| compound | space group | functional | DOS(EF) [per eV per atom] |
|---|---|---|---|
| Ca2Cu3ZnSn4 | P-4m2, tetragonal | DFT (r2SCAN) | 0.32 |